{"compound": "bare (111)-oriented copper surface", "system": "C atom (bonded to 3 F and C) of intact adsorbed CF3COOH, coverage 1.14 per nm²", "method": "r²SCAN ΔSCF on r²SCAN+rVV10 geometries", "remark": "its lab check passed, but had no case like this; a charge-transfer final state, so the main line may lie higher", "C 1s XPS peak position on a Fermi-referenced binding-energy scale calibrated with one measured line [eV]": 292.48}